Crystal & Space group & Case & Functional & Remark & γ$_{surf}$ [J/m^2] \\
\hline
Nb11B2N5 & Pmn21 & (130) surface & PBEsol & - & 2.72 \\
(11-22)-oriented hexagonal InGaS$_3$ surface & P6$_1$ & - & r2SCAN+rVV10 & perhaps lowered by a distortion & 0.61 \\
(2 1 1)-oriented tetragonal KNaRu$_2$O$_6$ surface & P4/mmm & - & r2SCAN & - & 0.93 \\
(0 0 1)-oriented monoclinic MnPd surface & P2$_1$/c & - & r2SCAN & - & 1.63 \\
(2 1 1)-oriented chalcopyrite GaSb$_{0.5}$As$_{0.5}$ surface & - & - & r2SCAN+rVV10 & - & 0.82 \\
(1 1 1)-oriented orthorhombic (H$_3$O)LiSO$_4$ surface & Pna2$_1$ & - & r2SCAN & - & 0.30 \\
(1 0 1)-oriented monoclinic TiNbAs$_2$ surface & P2$_1$/m & - & r2SCAN & - & 1.29 \\
(10-14)-oriented rhombohedral InCr$_2$W$_2$O$_3$F$_9$ surface & R32 & - & r2SCAN+U & may be polar & 1.10 \\
monoclinic BiMo$_2$O$_7$(O$_3$) & P2$_1$/m & (1 0 -1)-oriented surface & r2SCAN+rVV10 & - & 0.26 \\
V8GaC4 & C2/m & (31-1) surface & r2SCAN & - & 2.47 \\
(1 0 1)-oriented triclinic Ag$_2$CuSO$_3$F$_4$ surface & P1 & - & r2SCAN & - & 0.27 \\
(11-23)-oriented rhombohedral Nb$_2$VMn$_3$ surface & R-3m & - & r2SCAN & - & 2.43 \\
(3 2 1)-oriented tetragonal Co$_2$Be surface & I4/mcm & - & PBEsol & - & 2.99 \\
(1 -1 0)-oriented triclinic Tl$_4$Sb$_4$TeS$_7$ surface & P1 & - & r2SCAN+rVV10 & - & 0.31 \\
stannite Cu2ZnSiS4 & I-42m & (001) surface & r2SCAN & may be polar & 1.50 \\
(1 1 0)-oriented tetragonal CuMn$_2$WN$_4$ surface & I-4 & - & r2SCAN & - & 1.65 \\